CsRb2TcO4 (I-42m) | SCAN (remark: doubtful: it includes the strain energy of another functional's geometry) | ΔHf -1.76 eV/atom
Li2Bi2O2SSe (P4mm) | SevenNet-l3i5+D3(BJ) (machine-learned potential) | minimum optical phonon frequency ω_min at the Γ point (imaginary modes negative) 51.64 1/cm
Ge3SeTe2 (P3m1) | LDA | cell volume per atom 23.9 Å3/atom
Ti5WCo4 (P4/mmm), at 5 GPa | r2SCAN-L | mean density of states in a window of roughly ±0.2 eV centred on EF 1.018 states/eV per atom
zirconium disulfide (Pmmn) | PBEsol | cell volume per atom 18.0 Å3/atom
Ta3Ni (Pm-3n) | r2SCAN | G_VRH 102.6 GPa | Hill-averaged Young's modulus 265.9 GPa | elastic stiffness constant C11 429.9 GPa | elastic stiffness constant C12 110.4 GPa | elastic stiffness constant C44 75.72 GPa | Poisson's ratio from the Hill-averaged bulk and shear moduli 0.296
Ca2CrO4 (I4/mmm) | r2SCAN | ΔHf -2.83 eV/atom
In3Ag2Co2Sb3 (P3m1), constrained to the In3Cu2Co2Sb3 lattice | LDA | mean density of states in a window of roughly ±0.2 eV centred on EF 0.484 states/eV per atom
Pb2CoPO6 (Fm-3m) | MS-B86bl | ΔHf -1.06 eV/atom
Mo3ReSe4Te4 (Pm) | r2SCAN+rVV10 | mean density of states in a window of roughly ±0.4 eV centred on EF 0.268 states/eV per atom
Cd3In (Pm-3m), (001) in-plane biaxial strain of +0.8% | r2SCAN | mean density of states in a window of roughly ±0.2 eV centred on EF 0.327 states/eV per atom | average Fermi velocity 14.67 10⁵ m/s | average in-plane stress (tensile positive) 0.522 GPa
Pb4GaTaO8 (Cmmm) | LDA | hole effective mass (harmonic mean over directions) 0.441 m0